CrRh2Co in I4/mmm, neutral Rh on the Cr site (RhCr), 32-atom cell, μi = μi(pure element) by r2SCAN => formation energy -0.43 eV